Simulation summary

Task: estimate the r2SCAN result for a Ni_Co⁰ center in HfCoNiSi₂ (I4̄m2, No. 119) (25-atom supercell, referenced to the pure elements) (remark: doubtful: it includes the strain energy of another functional's geometry).
Answer: E_f -0.2 eV

Task: estimate the PBE result for a neutral N vacancy (next to 3 Ge and 1 Si) in Ge3Si3N8 (R-3m) (28-atom cell, from the pure elements).
Answer: E_f 3.3 eV

Task: estimate the PET-OMAD-S (machine-learned potential) result for a V_B⁰ center in AlBSb₂ (R3m, No. 160) (28-atom supercell, referenced to the pure elements).
Answer: E_f -1.2 eV

Task: estimate the PW91 result for a neutral C vacancy in TaNbC (P3m1) (27-atom cell, from the pure elements) (remark: doubtful: it includes the strain energy of another functional's geometry).
Answer: E_f 2.9 eV